Within r2SCAN meta-GGA, β-SrGe(PO4)2 is found to have a net magnetic moment of 0.00 μB per atom.
Within r2SCAN meta-GGA, MgHfO3 (space group R-3) is found to have a net magnetic moment of 0.00 μB per atom.
Within r2SCAN meta-GGA, GdZnBr4Cl (space group P4/n) is found to have a net magnetic moment of 0.00 μB per atom.
Within r2SCAN meta-GGA, Sr2TaSbO6 (space group I4/m) is found to have a net magnetic moment of 0.00 μB per atom.